Computed values

| formula | space group | system | theory | remark | highest-frequency Γ mode without LO–TO splitting [cm⁻¹] | measured |
|---|---|---|---|---|---|---|
| Ag2Sc2S3Se | C2 | -2% biaxial strain in the (001) plane | PBEsol | without LO-TO splitting | 356 | - |
| CdHgS2 | I-42d | +1.5% biaxial strain in the (100) plane | HSE06 | without LO-TO splitting | 282 | - |
| PbMgO₂ | Pnma, No. 62 | P = 8 GPa | PBEsol | without LO-TO splitting | 576 | - |
| BC8 Si | - | - | optPBE-vdW | without LO-TO splitting | 435 | Si (Fd-3m): highest zone-centre phonon = 523 cm⁻¹ (298 K, Raman scattering) |
| B₅Bi₂As₂Sb | R3m, No. 160 | - | r2SCAN | without LO-TO splitting | 666 | - |
| LiFeF6 | R-3 | - | HSE06 | without LO-TO splitting | 684 | - |
| PdPtSi₂ | Pmc2₁, No. 26 | - | PET-OMat-S (machine-learned potential) | without LO-TO splitting | 389 | - |
| Bi₄P₂Se₃ | P3̄m1, No. 164 | - | rVV10 | without LO-TO splitting | 241 | - |
| Sn₃MgO₄ | Amm2, No. 38 | under +3% shear between [010] and [100] | rVV10 | without LO-TO splitting | 549 | - |
| Mg6BeSe3Te4 | R3m | - | PET-MAD-S 1.6 (machine-learned potential) | without LO-TO splitting | 499 | - |
| Gd₃ScO | Pm3̄m, No. 221 | P = 3 GPa | PBEsol | not the ground state; without LO-TO splitting | 355 | - |
| Sc₄Ga₃Si₅ | Cm, No. 8 | - | r2SCAN | without LO-TO splitting | 345 | - |
| Sn6S5Se | C2/m | - | r2SCAN | without LO-TO splitting | 209 | - |
| K₃NaMoWO₈ | P3m1, No. 156 | under uniaxial strain of -0.5% in the [112̄0] direction | HSE06 | without LO-TO splitting | 979 | - |
| Nb3Fe | Fm-3m | on the lattice of Nb3Ru | HSE06 | without LO-TO splitting | 228 | - |
| MgSrF₂ | R3̄m, No. 166 | - | HSE06 | without LO-TO splitting | 300 | - |
| Sr₃BeN₂O | P4/mmm, No. 123 | - | r2SCAN | without LO-TO splitting | 1227 | - |
| BaMg₂Cu₂ | I4/mmm, No. 139 | - | SG4 | without LO-TO splitting | 251 | - |
| ZnCd₄SSe₄ | Imm2, No. 44 | under +4.5% shear between [100] and [010] | Stillinger-Weber (force field) | without LO-TO splitting | 411 | - |
| BaMgAg₂ | R3̄m, No. 166 | - | HSE06 | without LO-TO splitting | 219 | - |
| Hf4Au4InGa3 | P-43m | at 1 GPa | r2SCAN | without LO-TO splitting | 195 | - |
| TeCl3 | Cm | - | r2SCAN+D3(BJ) | without LO-TO splitting | 322 | - |
| ScMnAsO | P4/nmm, No. 129 | - | HSE06 | without LO-TO splitting | 491 | - |
| CaSrMgMoO₆ | F4̄3m, No. 216 | - | HSE06 | without LO-TO splitting | 886 | - |